## Ni2Pd4Cu3Sn3 (P3m1), on the lattice of Ni2Ag4Cu3Sn3
DFT (LDA) results
D(E) averaged from about 0.4 eV below to about 0.4 eV above E<sub>F</sub>: 0.585 states/eV per atom

## Fe12GaGe3 (Imm2), no spin
DFT-PBEsol results
D(E) averaged from about 0.4 eV below to about 0.4 eV above E<sub>F</sub>: 1.988 states/eV per atom
total energy with respect to the ferromagnetically initialised solution: 240.7 meV per Fe atom

## Fe<sub>3</sub>GaC<sub>2</sub> (iron gallium carbide) (P6<sub>3</sub>/mmc, hexagonal)
AM05 results
D(E) averaged from about 0.4 eV below to about 0.4 eV above E<sub>F</sub>: 0.834 states/eV per atom
spin polarisation near the Fermi level: -36.06 %
largest atomic spin magnetic moment: 1.635 μB

## WMo<sub>2</sub>CrC<sub>4</sub> (tungsten molybdenum chromium carbide) (Pmm2, orthorhombic), Pmm2 order with 67% unlike pairs
DFT (LDA) results
D(E) averaged from about 0.4 eV below to about 0.4 eV above E<sub>F</sub>: 0.263 states/eV per atom

## Ge5Si3C6 (Cm), +2% biaxial strain in the (001) plane
DFT-PBEsol results
D(E) averaged from about 0.4 eV below to about 0.4 eV above E<sub>F</sub>: 0.096 states/eV per atom
direction-averaged in-plane stress σ<sub>ip</sub> (positive for tension): 5.532 GPa

## intermetallic Ti<sub>8</sub>Mn<sub>3</sub>Ag (P4/mmm, tetragonal)
DFT (LDA) results
D(E) averaged from about 0.4 eV below to about 0.4 eV above E<sub>F</sub>: 1.233 states/eV per atom

## Ag<sub>10</sub>Te<sub>4</sub>SeS (C2, monoclinic), at 6 GPa
SOGGA11 results
D(E) averaged from about 0.4 eV below to about 0.4 eV above E<sub>F</sub>: 0.371 states/eV per atom

## HfZrB (hafnium zirconium boride) (P2/m, monoclinic), +1.6% biaxial strain in the (001) plane, other dimensions held
DFT-PBEsol results
D(E) averaged from about 0.4 eV below to about 0.4 eV above E<sub>F</sub>: 0.628 states/eV per atom
strain energy: 8.560 meV atom⁻¹
direction-averaged in-plane stress σ<sub>ip</sub> (positive for tension): 5.416 GPa